We ran PBEsol on Mo₂Ru₃RhSi₂ (molybdenum ruthenium rhodium silicide) (I4mm, tetragonal) and found that its bulk modulus is 293 GPa. When CdZn4SSe4 (R3m) is calculated with vdW-DF3-opt1, the volume is 23 Å³/atom. When Sr₃As₂ (strontium arsenide) (P3̄m1, trigonal) is calculated with r2SCAN0 (remark: doubtful: it relaxed to a cell whose proportions differ from the given one's by over 8%), the volume is 34 Å³/atom. We ran LAK on infinite-layer SrCuO2 (P4/mmm) (+2.4% uniaxial strain along [110]) and found that its volume is 14 Å³/atom. When wurtzite-derived Mg₂PN₃ (-1% uniaxial deformation along [001]) is calculated with SOGGA11-X, the theoretical smallest direct gap is 8.046 eV. We ran PBEsol on ZnHf₄C₂S (P6̄m2, hexagonal) (using the Hf₄ZnN₂S cell parameters) and found that its density of states within about 0.2 eV of the Fermi level is 0.513 states/eV per atom. When HfTiS₄ (hafnium titanium sulfide) (P2/m, monoclinic) is calculated with vdW-DF3-opt2, the theoretical band gap is 0.3 eV. We ran N12 on Sr₃Se₂Te (P3̄m1, trigonal) and found that its bulk modulus is 39 GPa. We ran HSE06 on Cs2HgGeSe4 (I-4) and found that its volume is 35 Å³/atom. We ran PET-OMat-S (machine-learned potential) on intermetallic CoRhPt₄Al₆ (I4/mmm, tetragonal) and found that its shear modulus (Hill average) is 47.67 GPa, its Young's modulus (Hill average) is 129.5 GPa, its elastic constant C11 is 235.3 GPa, its elastic constant C12 is 101.3 GPa, its elastic constant C13 is 138.6 GPa and its elastic constant C33 is 157.6 GPa. When wurtzite BP is calculated with RPA@r2SCAN, the formation energy is -0.5 eV/atom. Experiment gives BP (phase not stated) a formation enthalpy of -27.6 kcal/mol (298 K, crystalline, fluorine bomb calorimetry). We ran optB86b-vdW+U on intermetallic Eu₂GaAl (R3m, rhombohedral) and found that its density of states within about 0.2 eV of the Fermi level is 0.658 states/eV per atom, its mean Fermi velocity is 2.769 10⁵ m/s, its spin polarisation near the Fermi level is 6.93 % and its largest spin moment on one atom is 6.851 μB.